Calculations on TiO₂ in the anatase structure with 1 interstitial B accompanying 3 B-for-Ti substitution per 16 formula units (lowest-energy config. found, stress = 0, SG P1, ideal anatase axes, a ≤ b, single domain, const. strain, T = 0 K) with DFT (LDA) (remark: the same calculation in r2SCAN+rVV10 missed its lab check) yield an average static dielectric constant of 26.0, a zero-frequency relative permittivity along a of 31.5, a static dielectric constant along b of 26.1 and an εc(0) of 20.4.

With DFT (LDA), we obtain for (In, Nb) co-doped BaTiO₃ perovskite (1 In and 1 Nb on Ti sites per 8 f.u.) (lowest-energy configuration found, relaxed at zero stress, space group Cm, pseudocubic axes a ≤ b ≤ c, single domain, clamped, 0 K) (remark: the same calculation in r2SCAN+rVV10 missed its lab check; the cell is polar, so this may be a frozen ferroelectric's response) an average static dielectric constant of 71.3, a zero-frequency relative permittivity along a of 89.2, a static dielectric constant along b of 89.2 and an εc(0) of 35.6.

With DFT-PBEsol, we obtain for monoclinic (P21/c) HfO2 with Sr on 6.25% of the cation sites and Ta on 12.5% of the cation sites (stress-free, one quasi-random Hf26Ta4Sr2O64 cell) a mean strain-clamped static permittivity, electronic plus ionic of 19.6, a lowest eigenvalue of the clamped static dielectric tensor of 15.7, an ε2^S (static, ε1^S ≤ ε2^S ≤ ε3^S, principal values) of 20.7 and a maximum principal static dielectric constant, strain-clamped of 22.5.

With DFT-PBEsol, we obtain for orthorhombic Pca2_1 ZrO₂:Mg (3.12% of cation sites) with compensating vacancies on 1.56% and additional uncompensated vacancies on 3.12% of the O sites (fully relaxed Zr₃₁MgO₆₁ supercell, one special quasi-random structure) (remark: not checked against measurements) a mean strain-clamped static permittivity, electronic plus ionic of 28.1, a mean optical dielectric constant of 5.89, a clamped static relative permittivity along a (long axis) of 23.4, a low-frequency dielectric constant along [010], clamped cell of 29.8 and a clamped static relative permittivity along the polar axis c of 31.2.

Calculations on perovskite NaTaO3 ((111) film at +2% biaxial strain, space group P21/c, pseudocubic axes a ≤ b ≤ c, single domain at 0 K and fixed strain) with DFT-PBEsol (remark: the same calculation in r2SCAN+rVV10 missed its lab check; a very soft mode makes the permittivity uncertain normal to the film; the soft mode is very sensitive to the pseudopotentials) yield an average static dielectric constant of 560, an out-of-plane static dielectric constant of 292, a zero-frequency relative permittivity along a of 473, a static dielectric constant along b of 473 and an εc(0) of 750.

Calculations on polar o-Hf₀.₅Zr₀.₅O₂ with 6.25% of the cations replaced by Ba and 3.12% of the O sites left vacant as compensation ((001) film, εxx = εyy = 0%, single SQS cell (Hf₁₅Zr₁₅Ba₂O₆₂)) with DFT (r2SCAN) (remark: not checked against measurements) yield a mean strain-clamped static permittivity, electronic plus ionic of 24.4, an out-of-plane static dielectric constant at fixed strain of 26.8, a mean optical dielectric constant of 4.80, a clamped static relative permittivity along a (long axis) of 22.0, a low-frequency dielectric constant along [010], clamped cell of 24.5 and a clamped static relative permittivity along the polar axis c of 26.8.

With r2SCAN+rVV10, we obtain for Hf₀.₅Zr₀.₅O₂:(Mg,Nb) in the polar Pca2₁ phase, on 6.25% and 12.5% of cation sites respectively (fully relaxed Hf₁₃Zr₁₃Nb₄Mg₂O₆₄ supercell, one special quasi-random structure) a mean strain-clamped static permittivity, electronic plus ionic of 24.9, a clamped static relative permittivity along a (long axis) of 21.7, a low-frequency dielectric constant along [010], clamped cell of 26.6 and a clamped static relative permittivity along the polar axis c of 26.3.

Calculations on a (100) superlattice of anatase TiO2 and SiO2 (2 and 1 cation planes in turn, stress-free, space group P1, the ideal anatase cell's axes, single domain at 0 K and fixed strain) with DFT (LDA) (remark: the same calculation in r2SCAN+rVV10 missed its lab check) yield an average static dielectric constant of 26.1, a static dielectric constant along the stacking direction of 26.1, a zero-frequency relative permittivity along a of 26.1, a static dielectric constant along b of 31.8 and an εc(0) of 20.5.

Calculations on HfO₂, tetragonal, S.G. P42/nmc, cation sites 6.25% Mg and 6.25% Mo (fully relaxed Hf₂₈Mg₂Mo₂O₆₄ supercell, one special quasi-random structure) with hybrid DFT (HSE06) (remark: the same calculation in r2SCAN+rVV10 missed its lab check; the tetragonal cell is distorted, and is tetragonal only on average) yield a mean strain-clamped static permittivity, electronic plus ionic of 33.8, a lowest eigenvalue of the clamped static dielectric tensor of 21.0, an ε2^S (static, ε1^S ≤ ε2^S ≤ ε3^S, principal values) of 31.7 and a maximum principal static dielectric constant, strain-clamped of 48.6.

With r2SCAN+rVV10, we obtain for the P21/c monoclinic phase of ZrO₂ with Y dopants on 6.25% of cation sites and Mo co-dopants on 3.12% (fully relaxed Zr₂₉Y₂MoO₆₄ supercell, one special quasi-random structure) a mean strain-clamped static permittivity, electronic plus ionic of 20.5, a lowest eigenvalue of the clamped static dielectric tensor of 16.4, an ε2^S (static, ε1^S ≤ ε2^S ≤ ε3^S, principal values) of 21.6 and a maximum principal static dielectric constant, strain-clamped of 23.5.

With DFT (r2SCAN), we obtain for the P21/c monoclinic phase of Hf₀.₅Zr₀.₅O₂ with Mg dopants on 6.25% of cation sites and W co-dopants on 6.25% (fully relaxed Hf₁₄Zr₁₄Mg₂W₂O₆₄ supercell, one special quasi-random structure) a mean strain-clamped static permittivity, electronic plus ionic of 20.0, a lowest eigenvalue of the clamped static dielectric tensor of 16.3, an ε2^S (static, ε1^S ≤ ε2^S ≤ ε3^S, principal values) of 21.1 and a maximum principal static dielectric constant, strain-clamped of 22.6.

Calculations on P42/nmc ZrO₂ with S replacing 1.56% of the anions (variable-cell relaxation to zero stress, Zr₃₂O₆₃S supercell) with r2SCAN+rVV10 (remark: this method missed its lab check; the tetragonal cell is distorted, and is tetragonal only on average; functionals disagree widely) yield a mean strain-clamped static permittivity, electronic plus ionic of 51.6, a lowest eigenvalue of the clamped static dielectric tensor of 19.2, an ε2^S (static, ε1^S ≤ ε2^S ≤ ε3^S, principal values) of 60.6 and a maximum principal static dielectric constant, strain-clamped of 75.1.

Calculations on monoclinic (P21/c) HfO2 with Sn on 6.25% of the cation sites (clamped to the polar phase's (001) plane at 0% biaxial strain, in its own lowest orientation, one quasi-random Hf30Sn2O64 cell) with DFT-PBEsol (remark: not checked against measurements) yield a mean strain-clamped static permittivity, electronic plus ionic of 18.1, a static relative permittivity perpendicular to the film plane, strain held fixed, long axis along the normal and twofold axis lying in the plane of 15.2, a mean optical dielectric constant of 4.99, a lowest eigenvalue of the clamped static dielectric tensor of 14.9, an ε2^S (static, ε1^S ≤ ε2^S ≤ ε3^S, principal values) of 19.4 and a maximum principal static dielectric constant, strain-clamped of 20.2.

With r2SCAN+rVV10, we obtain for the P21/c monoclinic phase of Hf₀.₅Zr₀.₅O₂ with Y dopants on 3.12% of cation sites and P co-dopants on 3.12% (fully relaxed Hf₁₅Zr₁₅YPO₆₄ supercell, one special quasi-random structure) a mean strain-clamped static permittivity, electronic plus ionic of 18.6, a lowest eigenvalue of the clamped static dielectric tensor of 15.6, an ε2^S (static, ε1^S ≤ ε2^S ≤ ε3^S, principal values) of 19.4 and a maximum principal static dielectric constant, strain-clamped of 20.7.

With r2SCAN+rVV10, we obtain for ZrO₂, tetragonal, S.G. P42/nmc, cation sites 6.25% Ge and 6.25% Ti (fully relaxed Zr₂₈Ge₂Ti₂O₆₄ supercell, one special quasi-random structure) (remark: this method missed its lab check) a mean strain-clamped static permittivity, electronic plus ionic of 43.3, a lowest eigenvalue of the clamped static dielectric tensor of 18.7, an ε2^S (static, ε1^S ≤ ε2^S ≤ ε3^S, principal values) of 48.9 and a maximum principal static dielectric constant, strain-clamped of 62.2.